Compound; Symmetry; Method; Result
SnAl2Sr3O9; P-3m1, No. 164; MACE-MPA-0 (machine-learned potential); "shear modulus (Hill average) 72.86 GPa; Young's modulus (Hill average) 188.7 GPa; elastic constant C11 255.0 GPa; elastic constant C12 107.6 GPa; elastic constant C13 104.3 GPa; elastic constant C33 237.1 GPa"
AuRbO; I4/mmm, No. 139; optB88-vdW; "shear modulus (Hill average) 16.09 GPa; Young's modulus (Hill average) 42.21 GPa; elastic constant C11 63.40 GPa; elastic constant C12 29.82 GPa; elastic constant C13 19.14 GPa; elastic constant C33 73.76 GPa"
NiPt4Fe5; Pmmm, No. 47; EAM (force field); "shear modulus (Hill average) 47.16 GPa; Young's modulus (Hill average) 130.6 GPa; Poisson's ratio (Hill average) 0.385; longitudinal speed of sound in a polycrystal 4.112 km/s; transverse speed of sound in a polycrystal 1.780 km/s; elastic Debye temperature 258.1 K"
ZrPd2Cu; I4/mmm; PET-MAD-S 1.6 (machine-learned potential); "shear modulus (Hill average) 56.91 GPa; Young's modulus (Hill average) 151.5 GPa; elastic constant C11 192.4 GPa; elastic constant C12 144.9 GPa; elastic constant C13 110.5 GPa; elastic constant C33 228.7 GPa"
NiPt2Fe3; P4/mmm, No. 123; PET-OMat-S (machine-learned potential); "shear modulus (Hill average) 85.60 GPa; Young's modulus (Hill average) 201.1 GPa; elastic constant C11 238.2 GPa; elastic constant C12 -26.81 GPa; elastic constant C13 76.30 GPa; elastic constant C33 221.3 GPa"
Al3MnY3Ge2; P-62m, No. 189; MACE-MPA-0 (machine-learned potential); "shear modulus (Hill average) 51.01 GPa; Young's modulus (Hill average) 124.2 GPa; elastic constant C11 116.6 GPa; elastic constant C12 35.25 GPa; elastic constant C13 52.29 GPa; elastic constant C33 161.0 GPa"
Zn3GeTe2F6; C2; SevenNet-0 (machine-learned potential); "shear modulus (Hill average) 16.62 GPa; Young's modulus (Hill average) 43.07 GPa; Poisson's ratio (Hill average) 0.296"
Cd4MgSe2Te3; R3m, No. 160; PET-MAD-S 1.6 (machine-learned potential); "shear modulus (Hill average) 13.88 GPa; Young's modulus (Hill average) 37.34 GPa; elastic constant C11 63.16 GPa; elastic constant C12 30.18 GPa; elastic constant C13 27.02 GPa; elastic constant C33 67.41 GPa"
Co2YP2; P4/nmm, No. 129; SevenNet-0 (machine-learned potential); "shear modulus (Hill average) 41.25 GPa; Young's modulus (Hill average) 114.0 GPa; elastic constant C11 240.8 GPa; elastic constant C12 122.0 GPa; elastic constant C13 122.0 GPa; elastic constant C33 241.5 GPa"
SrO3; Aea2; MACE-MPA-0+D3(BJ) (machine-learned potential); "shear modulus (Hill average) 19.79 GPa; Young's modulus (Hill average) 54.09 GPa; Poisson's ratio (Hill average) 0.367; longitudinal speed of sound in a polycrystal 4.914 km/s; transverse speed of sound in a polycrystal 2.253 km/s; elastic Debye temperature 310.4 K"
Ir2TaZr5; P-4m2, No. 115; PET-OMat-S (machine-learned potential); "shear modulus (Hill average) 20.87 GPa; Young's modulus (Hill average) 59.83 GPa; highest zone-centre vibration of the computed cell 256.9 cm⁻¹; energy of mixing from Zr3Ir and Ta3Ir in the Pm-3n structure 28.28 meV/atom; Poisson's ratio (Hill average) 0.434"
Ni8Zr; I4/mmm, No. 139; SevenNet-0 (machine-learned potential); "shear modulus (Hill average) 61.59 GPa; Young's modulus (Hill average) 165.4 GPa; elastic constant C11 262.6 GPa; elastic constant C12 102.8 GPa; elastic constant C13 149.5 GPa; elastic constant C33 258.3 GPa"
In3AuNi2Y3; P-62m, No. 189; PET-OMat-S (machine-learned potential); "shear modulus (Hill average) 33.08 GPa; Young's modulus (Hill average) 87.31 GPa; elastic constant C11 128.4 GPa; elastic constant C12 52.78 GPa; elastic constant C13 71.32 GPa; elastic constant C33 86.79 GPa"
Cu6Co3Ti2Zr; Fmmm, No. 69; SevenNet-l3i5 (machine-learned potential); "shear modulus (Hill average) 24.12 GPa; Young's modulus (Hill average) 68.81 GPa; highest zone-centre vibration of the computed cell 258.4 cm⁻¹; energy of mixing from ZrCoCu2 and TiCoCu2 in the I4/mmm structure 12.52 meV/atom; Poisson's ratio (Hill average) 0.426; longitudinal speed of sound in a polycrystal 4.851 km/s"
RhIr3Ta12; Fm-3, No. 202; PET-OMat-S (machine-learned potential); "shear modulus (Hill average) 98.89 GPa; Young's modulus (Hill average) 258.5 GPa; highest zone-centre vibration of the computed cell 254.7 cm⁻¹; energy of mixing from Ta3Ir and Ta3Rh in the Pm-3n structure -0.120 meV/atom; Poisson's ratio (Hill average) 0.307; longitudinal speed of sound in a polycrystal 4.549 km/s"
In3SeF7; P3m1, No. 156; DFT (LDA); "shear modulus (Hill average) 9.73 GPa; Young's modulus (Hill average) 25.26 GPa; elastic constant C11 74.50 GPa; elastic constant C12 25.21 GPa; elastic constant C13 4.81 GPa"